At the GFN1-xTB (tight binding) level, diamond-cubic germanium (space group #227) (under 2.5 GPa) shows an enthalpy relative to the R-3 structure of -121.8 meV/atom.